Computed values

β-Ga₂O₃, Pd at the Ga position, charge -1, spin 1, on the Ga site with 6 O at a mean 2.00 Å, about Cs symmetry, nucleus: Ga with 4 O at 1.84 Å, 3.29 Å from the atom with the most spin by DD-PBE0 on HSE06 geometries (remark: the isotropic part lacks core polarization) -> gallium-69 contact hyperfine constant -4.26 MHz, b(⁶⁹Ga) (axial hf term, A∥ = a + 2b) -0.30 MHz
wurtzite GaN, defect pair of Cd at the Ga position and Zn at the Ga position, charge -1, spin 1/2, about C1 symmetry, nucleus: Ga with 4 N at 1.92 to 1.95 Å, 1.92 Å from the atom with the most spin by HSE06 (remark: the isotropic part lacks core polarization) -> gallium-69 contact hyperfine constant -85.0 MHz, b(⁶⁹Ga) (axial hf term, A∥ = a + 2b) -1.87 MHz